Q: What does r²SCAN on HSE06 geometries give for Mg on Hf's site next to interstitial Cu in monoclinic HfO2 (P21/c) (charge +2, spin 1/2, about C1 symmetry, nucleus: O with 3 Hf at 2.03 to 2.19 Å, 2.72 Å from the atom with the most spin) (remark: in a test radical the isotropic part was over 25% off the all-electron value)?
A: The isotropic ¹⁷O hyperfine constant A_iso is -11.5 MHz and the anisotropic ¹⁷O hyperfine coupling constant b (A∥ = a + 2b) is -10.9 MHz.

Q: What does HSE06 give for the (Si(Al) + Ca(Al)) complex in α-Al2O3 (charge +2, spin 1, about C1 symmetry, nucleus: O with 3 Al at 1.86 to 1.93 Å and 1 Ca at 2.14 Å, 2.15 Å from the atom with the most spin)?
A: The isotropic ¹⁷O hyperfine constant A_iso is -32.2 MHz, the anisotropic ¹⁷O hyperfine coupling constant b (A∥ = a + 2b) is -31.8 MHz, the ¹⁷O nuclear quadrupole coupling e²Qq/h is -5.71 MHz, the EFG asymmetry parameter η is 0.31, the spin density integrated over the atom's Voronoi cell is 0.378 electrons and the integrated s spin density inside the atomic PAW sphere is 0.010 electrons.